RhSi (Pnma), I trapped at a vacancy of Rh, I next to 5 Rh and 5 Si, one Si atom moved from its own site to a site of Rh
functional: PBEsol on rescaled r²SCAN geometries
remark: not checked against measurements; the lowest interstitial has a host atom off its site, which may take a high barrier to reach; the small cell strains the interstitial, raising its energy
binding energy of interstitial iodine to the vacancy excluding ZPE (positive for attraction): 2.96 eV
trapping energy of interstitial iodine at the vacancy (positive if trapping is favourable, including r2SCAN zero-point energy): 2.96 eV